Compound	System	Functional	Result
Si(100)-(2×1):H with one H on each dimer atom	etch step (*Si)2(*SiH)SiF + HF(g) + H2O(g) → (*Si)(*SiH)SiF2 + *SiH + H2O(g) (HF breaking the Si-Si back bond, with H2O as the proton's relay), 1.18 nm² surface cell	r2SCAN+rVV10	length of the new Si-F bond in the product 1.60 Å; length of the new Si-H bond in the product 1.49 Å
hydroxylated α-cristobalite SiO₂(101) (4.9 OH/nm², single silanols)	etch step (*NH)2(*O)SiF + HF(g) → (*NH)2SiF2 + *OH (HF breaking the Si-O back bond; NH in place of two of the site's O neighbours), 1.63 nm² surface cell	r2SCAN+rVV10	length of the new Si-F bond in the product 1.59 Å; length of the new O-H bond in the product 0.97 Å